Crystal	Symmetry	System	Theory	Remark	Result
2 QL α-In₂Se₃ film (AcBbA BcCaB from bottom to top, four-coordinate sides face to face)	-	out-of-plane pressure of 1 GPa, stacking labeled bottom to top, anions in uppercase	optB86b-vdW	not checked against measurements; a layer's own planes slip at some shifts, so it may keep its form only by symmetry	valence band edge referenced to the upper vacuum level -6.459 eV; conduction band minimum relative to the top vacuum level -5.968 eV
alpha-quartz SiO2	P3221	C on Si's site next to Ge on Si's site, charge -1, spin 1/2, about C1 symmetry, nucleus: Si with 4 O at 1.58 to 1.63 Å, 3.25 Å from the atom with the most spin	PBEsol on HSE06 geometries	this charge is never the stable one	local spin population from Voronoi analysis 0.007 electrons
dissociative electron ionisation of an isolated ZnCl₂(AsH₃) molecule into ZnCl₂⁺, neutral AsH₃ and 2 outgoing electrons	-	-	B2GP-PLYP-D3(BJ)//ωB97X-D3(BJ)	not checked against measurements	thermodynamic energy threshold E_thr at 0 K 12.05 eV
reaction IrF₃(OH)(g) + e⁻ → IrF₂(OH)⁻(g) + F(g)	-	-	r2SCAN-D4//ωB97X-D3(BJ)	not checked against measurements	thermodynamic energy threshold E_thr at 0 K 1.83 eV
gaseous Ge(OH)⁺	-	singlet, cation of: hydroxogermanium	ωB97X-D3(BJ)	-	Hirshfeld charge q(Ge) 0.97 e; charge on the hydroxy group from Hirshfeld population analysis 0.03 e
gas-phase dissociative ionization e⁻ + ZrCpBr → ZrCp⁺ + Br + 2 e⁻	-	-	ωB97M-V//ωB97X-D3(BJ)	not checked against measurements	thermodynamic energy threshold E_thr at 0 K 10.27 eV
Si	Fd-3m	N on Si's site at the 30° Shockley partial, Burgers vector 1/6⟨112⟩, line along ⟨110⟩, glide plane (111), core structure: glide set, with its core atoms paired along the line, one defect per 15.4 Å of line	HSE06 on r2SCAN geometries	not checked against measurements	most stable charge state at the dislocation core with the Fermi level at mid-gap 0.00 e; stable q (bulk site, EF − EV = Eg/2) 0.00 e; (+1/0) transition level above the bulk valence band maximum for the defect at the dislocation core 0.33 eV; charge transition level ε(+1/0) in the bulk, relative to the VBM 0.45 eV; charge transition level ε(0/-1) in the bulk, relative to the VBM 0.94 eV
perovskite cell of 8 SrTiO₃ units with 4 of its strontium atoms replaced by calcium	-	one quasi-random cell, (001) film clamped to the lattice of SrVO3, space group Pm	DFT-LDA	not checked against measurements; for one orientation of the dopants	average in-plane stress σ_avg (> 0 for tension) -4.0 GPa; ε_biaxial (positive in tension) -1.21 %
gaseous ZrF2Cl	-	name: chlorodifluorozirconium	CCSD(T)//ωB97X-D3(BJ)	not checked against measurements	adiabatic ionization energy 7.95 eV; vertical electron affinity 1.18 eV; adiabatic EA 1.24 eV; VDE (anion) 1.31 eV
gaseous RuMeF3	-	name: trifluoro(methyl)ruthenium	B2GP-PLYP-D3(BJ)//ωB97X-D3(BJ)	not checked against measurements; a ground state's spin is unsure	ionisation energy (vertical) 10.12 eV; vertical electron affinity 2.11 eV; adiabatic EA 3.16 eV
amorphous Si₂₈B₆P₄O₇₅ (BPSG, 3 B : 2 P : 14 Si)	-	reaction P-O + HF → P-F + H-O of one molecule with one P-O bond, at one 1.57 Å bond picked for a low transition state and for a low product, with the attacked P bonded to 4 O, and the leaving O to 1 P and 1 Si at an angle of 151° to the bond	r2SCAN+rVV10	barely checked against measurements; the glass is a bond-switching model; other bonds change too; probably about 0.2 eV too low, to judge by coupled cluster on molecules; the highest of 2 saddles; the H passes by way of another atom; a higher saddle may lie on the way	TS energy (relative to the isolated molecule and bare glass) 0.31 eV; transition-state energy above the molecule's lowest state beside the bond 1.01 eV
lone Ru adatom on the Ge-alloyed Cu(111) surface, with Ge in 25% of top-layer sites	-	-	r2SCAN+rVV10	functionals disagree on its spin; the added element's arrangement is assumed	energy change on swapping places with a surface atom -2.115 eV
an adlayer of OH on Si-terminated NbSi2(10-12)	-	1.53 nm² cell	optB88-vdW//rev-vdW-DF2	not checked against measurements; the surface itself rearranges; at best metastable in rev-vdW-DF2; lies above a mixture of thinner and denser layers in rev-vdW-DF2; may be far too high, as forms that rebuild the surface were set aside	average formation energy per adsorbate with respect to H₂O and H₂ gases, 15.6 adsorbates/nm² -1.04 eV
elementary step BHCl₂* + * → BHCl* + Cl* on Ir(111)	-	-	rev-vdW-DF2	this method missed its lab check	ETS − EIS, with the adsorbed reactant as initial state 0.12 eV; ETS − E(gas-phase reactant) -1.19 eV
wz-AlN with a cation-site B concentration of 8.33%	-	Al₄₄B₄N₄₈ SQS (one configuration), (0001) film strained biaxially by 0%, homogeneous +P to -P or reverse switching through the layered hexagonal structure	DFT-LDA	the same calculation in r2SCAN+rVV10 missed its lab check; real films switch at far lower fields	intrinsic coercive field for forward switching, from the steepest slope of the energy path 35.3 MV/cm; theoretical intrinsic coercivity from the steepest slope of the polarization-reversal path, backward 35.6 MV/cm
a-InGaZnO₄ at a low density of 4.75 g/cm³	-	Zn atom (bonded to 4 O; 3.41 Å from the defect) at an O vacancy (charge 0; the missing O was bonded to 2 In and 1 Ga; nearest metals Ga at 1.9 Å, In at 1.9 Å, In at 2.4 Å, Zn at 3.3 Å and Zn at 3.4 Å)	DFT (r2SCAN)	not checked against measurements; a learned potential made the glass; the structure isn't a minimum in HSE06; with the core hole its sign may differ	Zn 1s binding energy shift without final-state effects, relative to the Zn average in the defect-free film -0.25 eV; initial-state Zn 1s core-level binding energy shift relative to the same atom in the defect-free structure -0.02 eV
gallium nitride	-	Co(Ga) center, charge -1, spin 3/2, about C3v symmetry, nucleus: Co with 4 N at 2.02 to 2.03 Å, part of the defect and with the most spin	PBEsol on HSE06 geometries	-	local spin population from Voronoi analysis 2.408 electrons
freestanding Hf₀.₅Zr₀.₅O₂ membrane with (010) faces and 6 cation layers, derived from the polar oIII polymorph (Pca2_1)	-	polar axis along c, alternating Hf and Zr planes, 3 H₂O adsorbed per 27 Å² surface cell on each side	r2SCAN+rVV10	not checked against measurements	polar displacement at the film centre normalised to bulk, projected on the bulk polarisation direction 104 %; magnitude of the in-plane cation–anion polar displacement at the film center 0.300 Å; magnitude of the out-of-plane cation off-centering relative to the anions at the slab center 0.000 Å
gaseous SnCl2(PMe3)	-	name: dichloro(trimethylphosphine)tin	binary-encounter-Bethe (BEB) theory on Hartree-Fock orbitals with an ωB97M-V threshold	not checked against measurements	total ionization cross section at an incident electron energy of 70 eV 22.3 Å²; total ionization cross section at an incident electron energy of 100 eV 21.1 Å²; total ionization cross section at an incident electron energy of 200 eV 16.1 Å²; total ionization cross section at an incident electron energy of 500 eV 9.15 Å²; total ionization cross section at an incident electron energy of 1000 eV 5.47 Å²
OH-terminated amorphous WO₃ (4.1 groups/nm², a model for natively oxidized W) compared to OH-terminated amorphous HfO₂ (6.7 groups/nm²)	-	initial uptake of tetrakis(tert-butoxo)hafnium with no inhibitor, precursor gas at 10 Pa	transition-state theory on r2SCAN+rVV10 (no better than guessing on published processes)	this method missed its lab check on sticking probabilities; first steps on ideal surfaces, not a film's selectivity; one patch of a glass that a learned potential made; this approach missed its lab check on selectivity; uptake on oxidised W may be too high	base-10 logarithm of the oxidized-W-to-HfO₂ uptake rate ratio at 150 °C 0.0; base-10 logarithm of the oxidized-W-to-HfO₂ uptake rate ratio at 250 °C 0.0; base-10 logarithm of the oxidized-W-to-HfO₂ uptake rate ratio at 350 °C 0.0
Cl–K pair (neutral atoms, isolated)	-	lowest electronic state found, relative to the separated-atom limit	scalar-relativistic Hartree-Fock	not checked against measurements	interaction energy at a separation of 0.15 Å 11272.1 eV; interaction energy at a separation of 0.2 Å 6475.0 eV; interaction energy at a separation of 0.25 Å 4132.2 eV; interaction energy at a separation of 0.3 Å 2853.4 eV; interaction energy at a separation of 0.35 Å 1968.5 eV; interaction energy at a separation of 0.4 Å 1397.4 eV
gas-phase DEA channel B(CF₃) + e⁻ → B⁻ + CF₃	-	-	B2GP-PLYP-D3(BJ)//ωB97X-D3(BJ)	not checked against measurements	thermodynamic energy threshold E_thr at 0 K 3.00 eV
amorphous In-Zn oxide (In:Zn = 1:2)	-	H atom (neighbours Zn at 1.64 Å (which has 3 O), Zn at 1.73 Å (3 O); nearest O at 2.65 and 2.77 Å) at an O vacancy holding one H (charge 0; as H on metal; the missing O was bonded to 1 In and 3 Zn; nearest metals Zn at 2.0 Å, Zn at 2.2 Å, Zn at 2.3 Å, In at 2.4 Å and Zn at 2.7 Å)	HSE06 on r2SCAN geometries	a learned potential made the glass; it may ionize in a larger cell; this form is never the stable one in HSE06	s-orbital spin population in the atom's PAW sphere 0.006 electrons
amorphous hydrogenated silicon carbide (a-SiC:H) containing 42 at.% hydrogen (Si₄₀C₄₄H₆₀ model)	-	one NH3 molecule, in the limiting constriction of one cell, whose centre lies 1.47 Å from the nearest atom of the undistorted network, shortest contact 1.58 Å for H···H	r2SCAN+rVV10	the glass is a bond-switching model; a lower path may be missing	hop length d over the migration barrier 3.8 Å; net displacement of the most displaced host atom in the barrier-crossing event 0.6 Å; diffusion barrier of that individual hop from its less stable site, with coarser settings 1.19 eV; hopping barrier for that one jump from its deeper minimum, using coarser settings 1.28 eV